DFT results

[r2SCAN] kesterite copper zinc tin selenide [No. 82], Re_Cu (site 1 of 2), 1/10 substitution (remark: doubtful): substitution energy = 3.41 eV
[PBEsol] Mo₂PtC [No. 164]: volume = 12.7 Å³ per atom
[PBEsol] V₃Al [No. 65]: volume = 13.5 Å³ per atom
[MACE-MPA-0 (machine-learned potential)] YWN₃ [No. 40], (100) face, 7.5-Å-thick slab: surface energy = 1.17 J/m²
[SevenNet-l3i5 (machine-learned potential)] In₄AlP₂Sb₃ [No. 8]: elastic Debye temperature = 216.8 K
[r2SCAN+D4] AgIBr₂ [No. 12], (100) face, 3.7-Å-thick slab: ionization energy = 5.69 eV
[r2SCAN+SOC] Au₂AgIn₂Sn [No. 115]: density of states within about 0.4 eV of the Fermi level = 0.349 states/eV per atom
[r2SCAN] CaCu6Al6 [C2/m], neutral Al vacancy (site 2 of 3), 26-atom cell: density of states within about 0.4 eV of the Fermi level = 0.326 states/eV per atom
[SOGGA] TiCoGe, (10-10) film, about 10 Å thick (on the ordered crystal's own axes): density of states within about 0.2 eV of the Fermi level = 1.094 states/eV per atom
[r2SCAN] Ti4Ni2P3 [Amm2], (010) surface, 5.4 Å film: surface energy = 2.33 J/m²
[PBEsol] GdS2 [P21/c], Bi substituting for S (next to 5 Gd), 1 in 16: lattice constant a = 7.931 Å, lattice constant b = 3.941 Å, lattice constant c = 7.849 Å, mean distance from the doped site to its 5 nearest neighbours = 3.035 Å, change in volume per atom = 3.583 %
[PET-OMAD-S (machine-learned potential)] HfNb₂B₄ [No. 71]: volume = 10.6 Å³ per atom
[LDA] Cs2NiH4 [I4/mmm], (100) surface, 12.2 Å film: surface energy = 0.27 J/m²
[HSEsol] AuCu₃ [No. 194], neutral Cu_Au, supercell size: 24 atoms (remark: doubtful): density of states within about 0.4 eV of the Fermi level = 0.256 states/eV per atom
[rMS-RPBEl] LaCoIr [No. 74] (remark: doubtful: it includes the strain energy of another functional's geometry): energy of mixing from LaIr2 and LaCo2 in the Fd-3m structure = -5.643 meV/atom
[HSE06] Pb5SSe2Te2 [Immm]: lattice constant a = 4.427 Å, lattice constant b = 6.299 Å, lattice constant c = 22.18 Å